Computed values

compound & space group & functional & remark & result & observed \\
\hline
Fr2KH3 & I4/mmm & PET-MAD-S 1.6 (machine-learned potential) & - & elastic constant C44 6.92 GPa; Poisson's ratio (Hill average) 0.269; longitudinal speed of sound in a polycrystal 2.260 km/s; transverse speed of sound in a polycrystal 1.270 km/s; elastic Debye temperature 134.7 K & - \\
LaRhTe & F$\bar{4}$3m, no. 216 & PBEsol & - & elastic constant C44 25.05 GPa; Poisson's ratio (Hill average) 0.339; longitudinal speed of sound in a polycrystal 4.192 km/s; transverse speed of sound in a polycrystal 2.071 km/s; elastic Debye temperature 237.9 K & - \\
AgHg2InTe4 & I-42m & PET-OMAD-S (machine-learned potential) & - & elastic constant C44 17.83 GPa; Poisson's ratio (Hill average) 0.364; longitudinal speed of sound in a polycrystal 2.876 km/s; transverse speed of sound in a polycrystal 1.330 km/s; elastic Debye temperature 137.8 K & - \\
SrBeAsH & P3m1 & MACE-MPA-0 (machine-learned potential) & - & elastic constant C44 46.44 GPa; Poisson's ratio (Hill average) 0.222; longitudinal speed of sound in a polycrystal 5.435 km/s; transverse speed of sound in a polycrystal 3.251 km/s; elastic Debye temperature 421.5 K & - \\
LaPd2Cd & R-3m & PET-OMat-S (machine-learned potential) & - & elastic constant C44 22.75 GPa; Poisson's ratio (Hill average) 0.331; longitudinal speed of sound in a polycrystal 3.444 km/s; transverse speed of sound in a polycrystal 1.732 km/s; elastic Debye temperature 204.8 K & - \\
ZrWV$_{2}$ & Fm$\bar{3}$m, no. 225 & PBEsol & - & elastic constant C44 23.27 GPa; Drude plasma energy (mean over directions) 7.118 eV; resistivity times mean free path, ρλ (mean over directions) 4.475 10⁻¹⁶ Ω m²; Poisson's ratio (Hill average) 0.409; longitudinal speed of sound in a polycrystal 4.827 km/s; transverse speed of sound in a polycrystal 1.894 km/s & - \\
CaFeCoP$_{2}$ & I$\bar{4}$m2, no. 119 & MACE-MPA-0 (machine-learned potential) & - & elastic constant C44 62.74 GPa; Poisson's ratio (Hill average) 0.079; longitudinal speed of sound in a polycrystal 4.884 km/s; transverse speed of sound in a polycrystal 3.302 km/s; elastic Debye temperature 443.2 K & - \\
NaAlSe$_{2}$ & I$\bar{4}$2d, no. 122 & PET-OMAD-S (machine-learned potential) & - & elastic constant C44 17.29 GPa; Poisson's ratio (Hill average) 0.331; longitudinal speed of sound in a polycrystal 3.620 km/s; transverse speed of sound in a polycrystal 1.821 km/s; elastic Debye temperature 205.7 K & - \\
Ti2Mo2N3 & I4/mmm & PET-OMat-S (machine-learned potential) & - & elastic constant C44 117.9 GPa; Poisson's ratio (Hill average) 0.256; longitudinal speed of sound in a polycrystal 8.135 km/s; transverse speed of sound in a polycrystal 4.661 km/s; elastic Debye temperature 698.6 K & - \\
TaPd$_{6}$Sn & P4/mmm, no. 123 & MACE-MPA-0 (machine-learned potential) & - & elastic constant C44 76.25 GPa; Poisson's ratio (Hill average) 0.318; longitudinal speed of sound in a polycrystal 4.629 km/s; transverse speed of sound in a polycrystal 2.391 km/s; elastic Debye temperature 315.7 K & - \\
Ca$_{2}$Ag$_{6}$AlGa$_{3}$ & P$\bar{6}$m2, no. 187 & PET-OMat-S (machine-learned potential) & - & elastic constant C44 27.06 GPa; Poisson's ratio (Hill average) 0.312; longitudinal speed of sound in a polycrystal 4.039 km/s; transverse speed of sound in a polycrystal 2.110 km/s; elastic Debye temperature 257.0 K & - \\
La$_{2}$Te$_{3}$ & R$\bar{3}$c, no. 167 & PET-MAD-S 1.6 (machine-learned potential) & - & elastic constant C44 27.84 GPa; Poisson's ratio (Hill average) 0.299; longitudinal speed of sound in a polycrystal 3.602 km/s; transverse speed of sound in a polycrystal 1.928 km/s; elastic Debye temperature 185.3 K & La2Te3 (Th3P4 type, I-43d): Debye temperature = 190 K (calorimetric, from lattice specific heat at 70 K) \\
In$_{4}$GaAs$_{3}$Sb$_{2}$ & R3m, no. 160 & PBEsol & - & elastic constant C44 21.75 GPa; Poisson's ratio (Hill average) 0.303; Vickers hardness (empirical estimate) 3.440 GPa; longitudinal speed of sound in a polycrystal 3.795 km/s; transverse speed of sound in a polycrystal 2.019 km/s; elastic Debye temperature 217.0 K & - \\
Na2RaSnSe4 & I-42m & PET-MAD-S 1.6 (machine-learned potential) & - & elastic constant C44 10.04 GPa; highest zone-centre vibration of the computed cell 225.2 cm⁻¹; Poisson's ratio (Hill average) 0.332; longitudinal speed of sound in a polycrystal 2.909 km/s; transverse speed of sound in a polycrystal 1.460 km/s; elastic Debye temperature 154.4 K & - \\
Mg$_{2}$TiCd & P4/mmm, no. 123 & MACE-MPA-0 (machine-learned potential) & not the ground state & elastic constant C44 51.58 GPa; Poisson's ratio (Hill average) 0.268 & - \\
CaZn4 & I4/mmm & PET-MAD-S 1.6 (machine-learned potential) & doubtful: it relaxed to a cell whose proportions differ from the given one's by over 8% & elastic constant C44 31.15 GPa; Poisson's ratio (Hill average) 0.305; longitudinal speed of sound in a polycrystal 4.066 km/s; transverse speed of sound in a polycrystal 2.152 km/s; elastic Debye temperature 271.3 K & - \\
SrPtAl$_{2}$ & R3m, no. 160 & PET-OMat-S (machine-learned potential) & - & elastic constant C44 17.71 GPa; Poisson's ratio (Hill average) 0.283; longitudinal speed of sound in a polycrystal 4.178 km/s; transverse speed of sound in a polycrystal 2.298 km/s; elastic Debye temperature 265.0 K & - \\
LaAu5 & P4/mmm & PET-OMAD-S (machine-learned potential) & - & elastic constant C44 30.96 GPa; Poisson's ratio (Hill average) 0.429 & - \\
HfVSn & I4/mmm & PET-MAD-S 1.6 (machine-learned potential) & - & elastic constant C44 62.82 GPa; Poisson's ratio (Hill average) 0.339 & - \\
Ga$_{2}$PbBr$_{6}$ & R3, no. 146 & SevenNet-0+D3(BJ) (machine-learned potential) & - & elastic constant C44 3.97 GPa; Poisson's ratio (Hill average) 0.365 & - \\
In2Ga2S3Se & R3m & SevenNet-0+D3(BJ) (machine-learned potential) & - & elastic constant C44 7.45 GPa; Poisson's ratio (Hill average) 0.303 & - \\
Zr2CB & P4mm & SevenNet-l3i5 (machine-learned potential) & - & elastic constant C44 85.60 GPa; Poisson's ratio (Hill average) 0.249; longitudinal speed of sound in a polycrystal 7.745 km/s; transverse speed of sound in a polycrystal 4.475 km/s; elastic Debye temperature 615.0 K & - \\
Ba$_{2}$PdAgC & P4/mmm, no. 123 & MACE-MPA-0 (machine-learned potential) & - & elastic constant C44 9.35 GPa; Poisson's ratio (Hill average) 0.311; longitudinal speed of sound in a polycrystal 3.322 km/s; transverse speed of sound in a polycrystal 1.738 km/s; elastic Debye temperature 189.3 K & - \\
Nb2Co2GaBi & I-42d & PET-OMat-S (machine-learned potential) & - & elastic constant C44 56.16 GPa; highest zone-centre vibration of the computed cell 268.1 cm⁻¹; Poisson's ratio (Hill average) 0.298; longitudinal speed of sound in a polycrystal 5.060 km/s; transverse speed of sound in a polycrystal 2.713 km/s; elastic Debye temperature 348.3 K & - \\